Crystal, System, Theory, Remark, Oxygen-17 quadrupolar coupling C_Q [MHz]
amorphous InGaZnO4 (cooled at 3 K/ps), "O atom (bonded to 3 In; 3.10 Å from the defect) at an O vacancy holding one H (charge -1; as H on metal; the missing O was bonded to 1 In and 2 Ga; nearest metals Ga at 1.6 Å, In at 1.6 Å, Ga at 2.2 Å, In at 3.1 Å and Ga at 3.6 Å)", HSE06 on r²SCAN geometries, "such values missed their lab check; a learned potential made the glass; metals trap two of the electrons, and in HSE06 such forms are almost never as stable as charge +1", 5.12